Calculated properties

formula  system  functional  remark  segregation energy for the energetically preferred site, interstitial solute in bulk TiSi2 as reference (negative = stable segregation) [eV]
interstitial nitrogen at the commensurate interface between C54-phase TiSi2(001) and titanium-terminated TiN(111)  one solute atom per 1.38 nm², matched at 7:19 surface cells, rotated by 4.2°, TiN strained by -3.1% and -3.6%, with a the shortest axis and c the longest  r2SCAN meta-GGA  not checked against measurements; an idealized interface, with no sites tried inside the TiN; may not be fully relaxed; the host has moments that may be an artifact; the interface was relaxed in a higher electronic state  -2.36